Computed values

Within HSE06 hybrid DFT, the Cu–N complex (Cu_i–N_O) in alpha-alumina [R-3c] (charge +3, spin 3/2, about C1 symmetry, nucleus: O with 4 Al at 1.85 to 1.98 Å, 2.58 Å from the atom with the most spin) is found to have a principal ¹⁷O hyperfine value (smallest in size) of -1.28 MHz, a principal ¹⁷O hyperfine value (middle in size) of -1.41 MHz, a principal ¹⁷O hyperfine value (largest in size) of -12.3 MHz and a core-polarization part of the isotropic ¹⁷O hyperfine coupling of 2.81 MHz. Within RPBE on r2SCAN geometries, vacancy-assisted Y migration in ruthenium aluminide (RuAl) [Pm-3m] (at a Ru lattice site with a paired Ru vacancy, rich limits bounded by the pure elements or by spontaneously forming vacancies, no competing compounds included) (remark: the same calculation in r2SCAN missed its lab check; an upper bound; diffusion in real samples may be far faster) is found to have an activation energy of diffusion with equilibrium vacancies (Ru-rich) of 3.42 eV and an activation energy of diffusion with equilibrium vacancies (Al-rich) of 2.16 eV.